DFT results

Compound; Symmetry; Method; Excess enthalpy over a mechanical mixture of P4mm PbHfO₃ and P4mm PbZrO₃ [meV/atom]
Pb₂HfZrO₆; P4mm; GGA-PBEsol; 0.823